{"compound": "electron-impact dissociative attachment of CF3CH2CF3 gas forming CF3CHCF3 and H⁻", "system": "parent molecule: 1,1,1,3,3,3-hexafluoropropane", "method": "PBE0-D3(BJ)//ωB97X-D3(BJ)", "remark": "not checked against measurements", "thermodynamic threshold (T = 0 K) [eV]": 3.73}
{"compound": "the gas-phase dissociative ionization e⁻ + Zr(MeCp)2Me(OMe) → Zr(MeCp)Me(OMe)⁺ + MeCp + 2 e⁻", "method": "B2GP-PLYP-D3(BJ)//ωB97X-D3(BJ)", "remark": "not checked against measurements", "thermodynamic threshold (T = 0 K) [eV]": 9.84}
{"compound": "the gas-phase dissociative ionization e⁻ + ZrF4(PMe3) → ZrF4 + PMe3⁺ + 2 e⁻", "method": "B2GP-PLYP-D3(BJ)//ωB97X-D3(BJ)", "remark": "not checked against measurements", "thermodynamic threshold (T = 0 K) [eV]": 8.64}
{"compound": "gas-phase dissociative electron attachment e⁻ + Ga(NMe3) → Ga⁻ + NMe3", "method": "PBE0-D3(BJ)//ωB97X-D3(BJ)", "remark": "not checked against measurements; an atom's spin-orbit lowering may be too small", "thermodynamic threshold (T = 0 K) [eV]": 0.22}
{"compound": "gas-phase DEA channel SiH3OO + e⁻ → O2⁻ + SiH3", "system": "parent molecule: silylperoxyl radical", "method": "B2GP-PLYP-D3(BJ)//ωB97X-D3(BJ)", "remark": "not checked against measurements", "thermodynamic threshold (T = 0 K) [eV]": 1.64}
{"compound": "MgCl⁻ + H dissociation channel of electron attachment to an isolated MgHCl molecule", "method": "r²SCAN-D4//ωB97X-D3(BJ)", "remark": "not checked against measurements", "thermodynamic threshold (T = 0 K) [eV]": 1.43}
{"compound": "SiH3⁻ formation from Sn(SiH3)4 by gas-phase DEA with loss of neutral Sn(SiH3)3", "method": "B2GP-PLYP-D3(BJ)//ωB97X-D3(BJ)", "remark": "not checked against measurements", "thermodynamic threshold (T = 0 K) [eV]": 1.51}
{"compound": "the gas-phase dissociative ionization e⁻ + Rh(OH) → Rh + OH⁺ + 2 e⁻", "method": "ωB97M-V//ωB97X-D3(BJ)", "remark": "not checked against measurements; a ground state's spin is unsure; an atom's spin-orbit lowering may be too small", "thermodynamic threshold (T = 0 K) [eV]": 16.19}
{"compound": "electron-impact dissociative attachment of AlBrI gas forming AlI and Br⁻", "method": "r²SCAN-D4//ωB97X-D3(BJ)", "remark": "not checked against measurements", "thermodynamic threshold (T = 0 K) [eV]": -0.56}
{"compound": "gas-phase dissociative electron attachment e⁻ + SnCl3(OMe) → SnCl3⁻ + OCH3", "method": "r²SCAN-D4//ωB97X-D3(BJ)", "remark": "not checked against measurements", "thermodynamic threshold (T = 0 K) [eV]": -1.19}
{"compound": "gas-phase reaction e + IrH(CO)3 → Ir(CO)3 + H⁺ + 2e", "method": "ωB97M-V//ωB97X-D3(BJ)", "remark": "not checked against measurements", "thermodynamic threshold (T = 0 K) [eV]": 16.86}
{"compound": "gas-phase dissociative ionization e⁻ + W(NtBu)(NMe2)2 → W(NtBu)(NMe2) + NMe2⁺ + 2 e⁻", "method": "PBE0-D3(BJ)//ωB97X-D3(BJ)", "remark": "not checked against measurements; a ground state's spin is unsure; the ion is taken intact, though it has a lower isomer", "thermodynamic threshold (T = 0 K) [eV]": 12.55}
{"compound": "gas-phase dissociative ionization e⁻ + B(CH2Ph)Cl2 → BCl2⁺ + CH2Ph + 2 e⁻", "method": "B2GP-PLYP-D3(BJ)//ωB97X-D3(BJ)", "remark": "not checked against measurements; spin-contaminated", "thermodynamic threshold (T = 0 K) [eV]": 11.35}
{"compound": "electron-impact cracking of BCl(NH2) gas to B(NH2)⁺ + Cl + 2e⁻", "method": "PBE0-D3(BJ)//ωB97X-D3(BJ)", "remark": "not checked against measurements", "thermodynamic threshold (T = 0 K) [eV]": 12.80}
{"compound": "gas-phase ion-pair formation e⁻ + BCl3(NMe3) → BCl3⁻ + NMe3⁺ + e⁻", "method": "B2GP-PLYP-D3(BJ)//ωB97X-D3(BJ)", "remark": "not checked against measurements", "thermodynamic threshold (T = 0 K) [eV]": 8.57}
{"compound": "gas-phase ion-pair formation e⁻ + SnHMe3 → SnMe3⁺ + H⁻ + e⁻", "method": "ωB97M-V//ωB97X-D3(BJ)", "remark": "not checked against measurements", "thermodynamic threshold (T = 0 K) [eV]": 8.79}
{"compound": "gas-phase ion-pair formation e⁻ + CF3CH=CF2 → CF3CCF2⁺ (rearranged) + H⁻ + e⁻", "system": "parent molecule: 1,1,3,3,3-pentafluoropropene", "method": "PBE0-D3(BJ)//ωB97X-D3(BJ)", "remark": "not checked against measurements", "thermodynamic threshold (T = 0 K) [eV]": 11.94}
{"compound": "electron-impact dissociative attachment of GaClI2 gas forming GaI2 and Cl⁻", "method": "ωB97M-V//ωB97X-D3(BJ)", "remark": "not checked against measurements", "thermodynamic threshold (T = 0 K) [eV]": 0.38}
{"compound": "electron-impact cracking of NiOI gas to NiI⁺ + O + 2e⁻", "method": "r²SCAN-D4//ωB97X-D3(BJ)", "remark": "not checked against measurements; a ground state's spin is unsure", "thermodynamic threshold (T = 0 K) [eV]": 12.16}
{"compound": "the gas-phase ion-pair formation e⁻ + SrH2 → SrH⁺ + H⁻ + e⁻", "method": "r²SCAN-D4//ωB97X-D3(BJ)", "remark": "not checked against measurements", "thermodynamic threshold (T = 0 K) [eV]": 6.90}
{"compound": "electron-impact dissociative attachment of BOI gas forming BO and I⁻", "method": "PBE0-D3(BJ)//ωB97X-D3(BJ)", "remark": "not checked against measurements", "thermodynamic threshold (T = 0 K) [eV]": 0.69}
{"compound": "gas-phase dissociative ionization e⁻ + tBuNH2 → tBu⁺ + NH2 + 2 e⁻", "system": "parent molecule: tert-butylamine", "method": "PBE0-D3(BJ)//ωB97X-D3(BJ)", "thermodynamic threshold (T = 0 K) [eV]": 10.14}
{"compound": "gas-phase dissociative electron attachment e⁻ + ZnMe(OEt) → Zn(OEt)⁻ + CH3", "method": "CCSD(T)//ωB97X-D3(BJ)", "remark": "not checked against measurements", "thermodynamic threshold (T = 0 K) [eV]": 1.58}
{"compound": "the gas-phase dissociative ionization e⁻ + AlMe3(OMe2) → AlMe3 + Me2O⁺ + 2 e⁻", "method": "ωB97M-V//ωB97X-D3(BJ)", "remark": "not checked against measurements", "thermodynamic threshold (T = 0 K) [eV]": 10.57}